Simulation summary

tetragonal ordered Ba1.5Ca0.5Ag2SeTeF2 [I4mm]
functional: SevenNet-l3i5 (machine-learned potential)
bulk modulus: 42 GPa

orthorhombic ordered Ga0.5Al0.5As0.5Sb0.5 [Pmc2_1], (010) surface, 14.4 Å film
functional: HSE06
calculated band gap: 0.93 eV

Sc5Co2As [Fmmm], Pb substituting for As, 1 in 4
functional: HSE06
substitution energy: 1.76 eV

tetragonal intermetallic Mn2FeAl3 [P4/mmm], (101) surface, 10.8 Å film
functional: PBEsol
density of states within about 0.2 eV of the Fermi level: 0.842 states/eV per atom
spin polarisation near the Fermi level: -46.51 %
largest spin moment on one atom: 3.435 μB

CoPt4 [I4/mmm], neutral Pt vacancy (next to 12 Pt), 25-atom cell
functional: PBEsol+DMFT
largest lasting moment of a d shell in the paramagnet: 1.571 μB
largest instantaneous moment of a d shell: 1.917 μB

cubic intermetallic Ti6SnPb [F4_132]
functional: r²SCAN
lattice constant a: 10.51 Å
density: 7.015 g/cm³
mean distance to the nearest neighbour: 2.707 Å
mean distance from Ti to its 14 nearest neighbours: 3.055 Å

tetragonal intermetallic VNi [P4/mmm]
functional: r²SCAN
lattice constant a: 2.498 Å
lattice constant c: 3.710 Å
density: 7.865 g/cm³
mean distance to the nearest neighbour: 2.498 Å
shortest distance between two atoms: 2.498 Å

rhombohedral intermetallic Nb2Fe3Co [R-3m], Ga-on-Co substitution (Ga_Co), 1 in 4
functional: r2SCAN+rVV10
density of states within about 0.4 eV of the Fermi level: 1.017 states/eV per atom
spin polarisation near the Fermi level: 19.22 %
net spin moment of the cell: 32.73 μB
largest spin moment on one atom: 2.529 μB

monoclinic sodium titanium selenide NaTi5Se8 [C2/m], neutral interstitial Se (Se_i), 28-atom cell, from the pure elements
functional: PBEsol
formation energy: 1.25 eV

intermetallic SrMgPd, (100)-cut slab, about 8 Å thick, with Au for the outermost Pd
functional: r²SCAN
calculated band gap: 0.00 eV

tetragonal intermetallic Hf2ZrPd9 [P4/mmm], neutral Hf vacancy defect (v_Hf), 24-atom cell
functional: r2SCAN+SOC
remark: doubtful: the average over energy may be far from the value at the Fermi level itself, and can even change the other way
density of states within about 0.4 eV of the Fermi level: 0.462 states/eV per atom

trigonal RbLiTeCl6 [P312], neutral interstitial Li (Li_i), 27-atom cell
functional: PBEsol
calculated widest gap near the Fermi level: 2.611 eV
calculated gap between filled and empty levels: 0.000 eV

AgBrCl, neutral Br vacancy defect (v_Br) in a sheet, 36-atom cell
functional: r2SCAN+SOC
density of states within about 0.4 eV of the Fermi level: 0.749 states/eV per atom

tetragonal Rb2TiBr2Cl4 [I4/mmm]
functional: rSCAN
remark: doubtful: it includes the strain energy of another functional's geometry
energy of mixing from Rb2TiBr6 and Rb2TiCl6 in the Fm-3m structure: 3.159 meV/atom

tetragonal intermetallic Zr5Co2Ga [I4/mcm], Sn-on-Ga substitution (Sn_Ga), 1 in 4
functional: HSE06
density of states within about 0.4 eV of the Fermi level: 0.650 states/eV per atom

Ca2Pd2Al4SiGe [Amm2]
functional: HSE06
bulk modulus: 88 GPa